Calculated properties

LAK gives tetragonal AlHgZr2 (P4/mmm, no. 123) a N(E) within ~0.2 eV of EF of 0.683 states/eV per atom and a Fermi-surface average of vF of 4.267 10⁵ m/s.

SevenNet-l3i5 (machine-learned potential) predicts that tetragonal Ni4PdCo2Fe (P-4m2, no. 115) has a formation energy of 0.00 eV atom⁻¹.